DFT results

Compound  System  Theory  Remark  Result
amorphous In-Ga-Zn oxide (In:Ga:Zn = 1:1:4)  Zn atom (bonded to 4 O at 1.94 to 2.11 Å), defect-free, quenched sample 2  r²SCAN  such values missed their lab check; a learned potential made the glass  ⁶⁷Zn quadrupolar coupling constant C_Q -21.5 MHz; EFG tensor asymmetry 0.57
glassy InGaZnO<sub>4</sub>  Zn atom (bonded to 4 O; 2.62 Å from the defect) at interstitial H (charge -1; as a hydroxyl; nearest metals Ga at 2.4 Å, Zn at 2.6 Å, In at 2.8 Å, Ga at 3.1 Å and Zn at 3.3 Å)  LAK on r2SCAN geometries  such values missed their lab check; a learned potential made the glass; metals trap two of the electrons, and in HSE06 such forms are almost never as stable as charge +1; includes a lasting rearrangement of the glass  ⁶⁷Zn quadrupolar coupling constant C_Q 11.3 MHz
amorphous In-Ga-Zn oxide (In:Ga:Zn = 2:2:1)  Zn atom (bonded to 4 O at 1.93 to 2.08 Å), defect-free, quenched sample 7  r²SCAN  such values missed their lab check; a learned potential made the glass  ⁶⁷Zn quadrupolar coupling constant C_Q 16.2 MHz; EFG tensor asymmetry 0.22
amorphous oxide of In and Zn in the atomic ratio 1:2  Zn atom (with a share of the trapped electrons; neighbours O at 1.95, 2.03 and 2.06 Å; nearest metal In at 2.62 Å; 2.6 Å from the defect) at interstitial H (charge -1; as a hydroxyl; nearest metals Zn at 2.5 Å, Zn at 2.5 Å, Zn at 2.6 Å, Zn at 2.6 Å and In at 2.7 Å)  LAK on r2SCAN geometries  such values missed their lab check; a learned potential made the glass; it may ionize in a larger cell; metals trap two of the electrons, and in HSE06 such forms are almost never as stable as charge +1  ⁶⁷Zn quadrupolar coupling constant C_Q 18.7 MHz; EFG tensor asymmetry 0.79
amorphous oxide of In and Zn in the atomic ratio 1:3  Zn atom (bonded to 4 O; 3.46 Å from the defect) at an O vacancy holding two H (charge +2; as one H on metal and a hydroxyl; the missing O was bonded to 2 In and 2 Zn; nearest metals Zn at 1.8 Å, Zn at 2.3 Å, In at 2.5 Å, In at 2.6 Å and Zn at 2.8 Å)  r²SCAN  such values missed their lab check; a learned potential made the glass  ⁶⁷Zn quadrupolar coupling constant C_Q 18.5 MHz; EFG tensor asymmetry 0.29
amorphous In-Ga-Zn oxide (In:Ga:Zn = 1:1:2)  Zn atom (bonded to 4 O at 1.97 to 2.08 Å), defect-free, quenched sample 4  r2SCAN with semicore states  such values missed their lab check; a learned potential made the glass  ⁶⁷Zn quadrupolar coupling constant C_Q -19.1 MHz
non-crystalline In–Ga–Zn oxide with [In]:[Ga]:[Zn] = 1:3:2  Zn atom (bonded to 3 O; to 5 O without the defect; 2.42 Å from the defect) at interstitial H (charge -1; as H on metal; nearest metals Ga at 1.6 Å, Ga at 2.4 Å, Zn at 2.4 Å, Ga at 2.8 Å and Zn at 2.9 Å)  HSE06 on r2SCAN geometries  such values missed their lab check; a learned potential made the glass; usually not the lowest form at this charge; includes a lasting rearrangement of the glass; the sign means little, as η is near 1  ⁶⁷Zn quadrupolar coupling constant C_Q 44.7 MHz
non-crystalline In–Ga–Zn oxide with [In]:[Ga]:[Zn] = 3:1:2  Zn atom (bonded to 4 O; 3.98 Å from the defect) at an O vacancy (charge +2; the missing O was bonded to 1 In, 1 Ga and 2 Zn; nearest metals Zn at 2.0 Å, Zn at 2.3 Å, In at 2.6 Å, Ga at 2.6 Å and In at 3.3 Å)  HSE06 on r2SCAN geometries  such values missed their lab check; a learned potential made the glass  ⁶⁷Zn quadrupolar coupling constant C_Q 19.7 MHz